First-principles data

Sc4Pt2In5 (P2/m) was studied in r2SCAN, where its mean atoms-in-molecules (AIM) charge on Sc equals 1.55 e, its mean atoms-in-molecules (AIM) charge on Pt equals -1.76 e and its mean atoms-in-molecules (AIM) charge on In equals -0.53 e.

Y2Fe2C3 (C2/m) was studied in r2SCAN, where its intraband plasma frequency equals 1.41 eV, its root mean square (RMS) electron velocity on the Fermi surface equals 1.57 ×10⁵ m/s, its ρ·λ equals 42.9 ×10⁻¹⁶ Ω m², its lowest plasma frequency ω_p equals 1.23 eV, its ω_p,max equals 1.62 eV and its resistivity–mean free path product along the best axis equals 33.8 ×10⁻¹⁶ Ω m².

La2Pd3Ga4Si (P-4m2) was studied in r2SCAN, where its ρλ along the worst axis equals 38.3 ×10⁻¹⁶ Ω m².

Within r2SCAN+rVV10, Rb2MgSnCl6 (Fm-3m) is found to have a mean atoms-in-molecules (AIM) charge on Rb of 0.90 e, a mean atoms-in-molecules (AIM) charge on Mg of 1.74 e, a mean atoms-in-molecules (AIM) charge on Sn of 1.38 e and a mean atoms-in-molecules (AIM) charge on Cl of -0.82 e.

SmPt3B (P4mm) was studied in r2SCAN, where its ρλ along the worst axis equals 30.4 ×10⁻¹⁶ Ω m².

Within r2SCAN, VWCoIr (Pmmm) is found to have an intensity reflection coefficient at 450 nm of 62 %, an intensity reflection coefficient at 550 nm of 63 %, an intensity reflection coefficient at 633 nm of 63 % and an intensity reflection coefficient at 650 nm of 63 %.

PbCuNiF6 (P-31c) was studied in r2SCAN+U, where its net magnetization equals 0.00 μB per atom.

BaP2TeO8 (R32) was studied in r2SCAN, where its d_NN(P–O) equals 1.51 Å, its d_NN(Te–O) equals 2.18 Å and its d_NN(Ba–O) equals 2.88 Å.

WCoPt6 (C2/m) was studied in r2SCAN, where its W 5d partial density of states at the Fermi level per eV per W atom equals 0.71, its Co 3d partial density of states at the Fermi level per eV per Co atom equals 0.58 and its Pt 5d partial density of states at the Fermi level per eV per Pt atom equals 0.50.

Na3MnGa3O8 (R-3m) was studied in HSE06, where its computed smallest direct gap equals 4.19 eV.

MgNiSi2O6 (Pbca) was studied in r2SCAN+U, where its mean atoms-in-molecules (AIM) charge on Mg equals 1.77 e, its mean atoms-in-molecules (AIM) charge on Ni equals 1.37 e, its mean atoms-in-molecules (AIM) charge on Si equals 3.32 e and its mean atoms-in-molecules (AIM) charge on O equals -1.63 e.

Within r2SCAN, MgAl2 (P63/mmc) is found to have an intensity reflection coefficient at 450 nm of 85 %, an intensity reflection coefficient at 550 nm of 84 %, an intensity reflection coefficient at 633 nm of 85 % and an intensity reflection coefficient at 650 nm of 85 %.

Rb3Tl2InI6 (C2/m) was studied in r2SCAN+rVV10, where its mean atoms-in-molecules (AIM) charge on Rb equals 0.82 e, its mean atoms-in-molecules (AIM) charge on Tl equals 0.60 e, its mean atoms-in-molecules (AIM) charge on In equals 0.64 e and its mean atoms-in-molecules (AIM) charge on I equals -0.72 e.

La2Fe5C4 (Fmmm) was studied in r2SCAN, where its mean atomic volume equals 11.8 Å³ per atom.

Within r2SCAN+rVV10, RbPaI6 (C2/m) is found to have an EFG tensor eigenvalue V_zz for Rb of -1.79 ×10²¹ V/m², a (V_xx − V_yy)/V_zz at the Rb site of 0.48, a magnitude of C_Q(Rb) of 5.78 MHz, a highest-frequency Rb NQR line of 3.00 MHz, an EFG tensor eigenvalue V_zz for Pa of 4.57 ×10²¹ V/m² and a (V_xx − V_yy)/V_zz at the Pa site of 0.42.

Within r2SCAN, CeZn2 (Imma) is found to have a largest spin magnetic moment in an atom-centered sphere of 1.01 μ_B. As measured, CeZn2 (Imma) has an ordered moment of 1.6 μB (orthorhombic, for Ce, 4.2 K).

LaPd5Sn (P4/mmm) was studied in r2SCAN, where its unscreened free-carrier plasma energy ħω_p equals 3.91 eV, its unscreened plasma energy (minimum over polarisation directions) equals 3.57 eV, its energy of the lowest-lying plasmon equals 9.00 eV, its solar absorptance α_s (opaque) equals 47 %, its visible light transmission (VLT) through a 10 nm film equals 21 % and its hyperbolic bandwidth equals 0.00 eV.

NbPtAl (P63/mmc) was studied in r2SCAN, where its L* equals 83, its CIELAB a* equals -1, its CIELAB b* equals 4 and its chroma C* equals 4.

Within r2SCAN, La3RhIn5 (P-62m) is found to have an average Bader volume of La of 24.8 Å³, an average Bader volume of Rh of 24.6 Å³ and an average Bader volume of In of 28.5 Å³.

Within r2SCAN, ThPdAl (P-62m) is found to have an Im ε_inter at ħω = 3 eV of 11 and an Im ε_inter at ħω = 5 eV of 8.7.

Within r2SCAN, TiCo6P4 (P-6m2) is found to have a ΔH_f of -0.62 eV/atom.

Within HSE06, In2AlCrTe6 (C2/c) is found to have a computed electronic band gap of 0.62 eV.

Within r2SCAN, AgCO2N6 (P2/c) is found to have a mean atoms-in-molecules (AIM) charge on Ag of 0.73 e, a mean atoms-in-molecules (AIM) charge on C of 1.14 e, a mean atoms-in-molecules (AIM) charge on O of -0.54 e and a mean atoms-in-molecules (AIM) charge on N of -0.13 e.

Within r2SCAN, Ca2CrN3 (C2/c) is found to have an electron occupation of the 3d subshell per chromium atom of 4.3, a centre of gravity of the occupied Cr 3d states with respect to the top of the valence band of -4.67 eV, an electron occupation of the 2p subshell per nitrogen atom of 4.4 and a centre of gravity of the occupied N 2p states with respect to the top of the valence band of -4.05 eV.